Calculated properties

At the the study of doping limits (r2SCAN, against HSE06's band edges) level, KBeP [P63/mmc] shows a p-type doping limit above the valence-band top of -0.16 eV and a n-type doping limit below the conduction-band bottom of -0.32 eV.

According to HSE06, BiAlO4 [Cmmm] has a computed least direct gap of 1.53 eV and a computed band gap with spin-orbit coupling of 1.58 eV.

According to r²SCAN, MgRu3Os3Al2Si7 [P-1] (element: Al) has a mean screening shift of Al 2p3/2 of 0.53 eV.

According to G0W0@r2SCAN (with r2SCAN's spin-orbit coupling added), NaLi2As [Fm-3m] has a computed least direct gap by G0W0 with spin-orbit coupling of 3.01 eV and a computed excess of the least direct gap over the band gap by G0W0 with spin-orbit coupling of 0.69 eV.

At the r2SCAN+rVV10 level, matlockite-type PbIF shows a bulk modulus of 27 GPa.

At the r²SCAN level, a (10-16)-oriented surface of Ra4CuAsS3 [P63/mmc] shows a surface energy of 0.62 J/m².

According to r²SCAN, a (1 0 0)-oriented surface of Li8Mg [I4/mmm] has a surface energy of 0.46 J/m².

According to r²SCAN, TiNbO4 [P21/c] has a formation energy of -3.05 eV per atom.

According to r2SCAN+rVV10, Cd2ZnTeSe2 [P3m1] has a formation energy of -0.67 eV per atom.

At the HSE06 level, Tb2GaAlO6 [P21/c] shows an electronic permittivity of 3.89, a lowest optical vibration at Γ of 96 cm⁻¹ and a highest vibration at Γ, with the longitudinal shift of 717 cm⁻¹.

According to r²SCAN, Ca2Sn5Te8 [P4/mmm] has a formation energy of -0.61 eV per atom.

At the r2SCAN+rVV10 level, a (0 0 1)-oriented surface of Ba2SrIn2Se6 [C2/m] shows a surface energy of 0.45 J/m².

At the HSE06 level, AgZnInTe3 [Cm] shows a computed band gap of 1.01 eV.

At the r2SCAN+rVV10 level, a (10-17)-oriented surface of Sr3Mg2As2Se2 [R-3m] shows an ionization potential of 4.10 eV.

At the r²SCAN level, Mn8Co6Si4Bi5 [Cmmm] shows a density of 8.37 g/cm³, an energy above competing phases of 306 meV/atom, a cohesive energy of 3.67 eV/atom and a states at Fermi level of 0.44 per eV per atom.

According to HSE06, HgCd2Se2S [Cmc21] has a computed band gap of 1.20 eV.